Computed values

- Sn₂Zr₂SSe₇, 2D form: DFT-PBEsol density of states within about 0.2 eV of the Fermi level 0.193 states/eV per atom
- rock-salt SnAs (Fm-3m): DFT-PBEsol bulk modulus 74 GPa
- Al₂TiHf₃C₂ (No. 156): DFT-r2SCAN lattice constant a 3.216 Å, lattice constant c 14.17 Å, density 8.652 g/cm³, mean distance to the nearest neighbour 2.398 Å, shortest distance from Hf to its first shell of neighbours 2.241 Å, longest distance from Hf to its first shell of neighbours 2.249 Å
- MgFe₂O₄ (magnesium ferrite) (No. 141), -2.4% uniaxial deformation along [100], cell otherwise fixed: PET-OMat-S (machine-learned potential) (remark: doubtful) energy relative to the unstrained cell 5.387 meV/atom, uniaxial stress, positive in tension -6.551 GPa